According to r²SCAN+rVV10, the V(Cd)^0 defect in tetragonal ordered Cd0.5Zn0.5Se (No. 122) (Cd-rich chemical potentials) has a ΔE_f without atomic relaxation of 4.03 eV and a change in net magnetic moment of 0.0 μB.
According to r²SCAN+rVV10, a (111)-oriented surface of monoclinic BaSrCa2Se4 (No. 10) (terminated by BaSrCa2Se4 over BaSrCa2Se4, from the bulk band edges) has an EA of 2.38 eV.
At the r²SCAN+rVV10 with HSE06 band edges level, Mg vacancy in Mg2TeSe (P3m1) (site 1a at 0 0 0) shows an E_ZPL (electron capture, initial charge -1) of 1.26 eV, a relaxation energy E_rel (electron capture, initial charge -1) of 0.44 eV, a ⟨ħω⟩ (e⁻ capture, initial q = -1) of 27 meV, a Huang–Rhys factor S (lower bound, electron capture, q = -1) of 16.1, a classical barrier for nonradiative electron capture in the -1 charge state of 0.39 eV and a photoluminescence peak energy for radiative recombination of a conduction-band electron with the defect in charge state -1 of 0.82 eV.
According to r²SCAN+rVV10, the Bi–Tl exchange defect in rhombohedral TlBiTe2 (thallium bismuth ditelluride) (No. 166) (charge: 0) has a formation energy of a pair of neighbouring anti-site defects of 1.20 eV.